DFT results

Task: estimate the DFT (PBEsol) result for CoFe (P-3m1).
Answer: heat of formation -0.01 eV/atom

Task: estimate the HSE12s result for Fe8Si (I4/mmm) (no spin).
Answer: computed energy band gap 0.00 eV

Task: estimate the MS2 result for Zr2MoGe2 (P4/mbm) (remark: doubtful: it includes the strain energy of another functional's geometry).
Answer: heat of formation -0.78 eV/atom

Task: estimate the r2SCAN+rVV10 result for MnZr3O (Cmcm).
Answer: cell volume per atom 16.0 Å^3/atom